Computed values

compound & symmetry & case & theory & net spin on the atom (in its Voronoi cell) [electrons] \\
\hline
monoclinic HfO$_{2}$ & P2$_{1}$/c & F-In pair (F$_{\mathrm{O}}$–In$_{\mathrm{Hf}}$), charge +1, spin 1/2, on the O site with 3 Hf at a mean 2.08 Å, about C1 symmetry, nucleus: Hf with 7 O at 2.04 to 2.26 Å, 2.26 Å from the atom with the most spin & r2SCAN on HSE06 geometries & -0.011 \\